{"formula": "cubic strontium titanate", "sg": "No. 221", "xc": "BLYP", "calculated smallest direct gap [eV]": 2.175, "experimental value": "smallest direct gap = 3.75 eV (cubic perovskite, Γ-Γ)"}
{"formula": "Li₂PtH₄", "sg": "No. 139", "xc": "HSE06", "calculated band gap [eV]": 2.88}